Calculated properties

With DFT-HSE06, we obtain for a neutral P vacancy in MnMoP2 (P63/mmc) (32-atom cell) a density of states within about 0.4 eV of the Fermi level of 0.408 states/eV per atom, a spin polarisation near the Fermi level of -40.25 %, a net spin moment of the cell of 22.56 μB and a largest spin moment on one atom of 3.112 μB.

Calculations on hexagonal SrAuSi (P-6m2, hexagonal) with DFT-r2SCAN (remark: doubtful) yield a density of states within about 0.4 eV of the Fermi level of 0.485 states/eV per atom.

With DFT-r2SCAN, we obtain for the neutral point defect As_Sc (next to 2 As, 1 S and 3 Te) in rhombohedral Sc8As3Te4S (R-3m, rhombohedral) (supercell of 32 atoms) a density of states within about 0.4 eV of the Fermi level of 0.428 states/eV per atom.

With BEEF-vdW, we obtain for the neutral point defect Vac_Fe in cubic V2WFe (Fm-3m, cubic) (supercell of 32 atoms) (remark: doubtful: the average over energy may be far from the value at the Fermi level itself, and can even change the other way) a density of states within about 0.4 eV of the Fermi level of 0.801 states/eV per atom.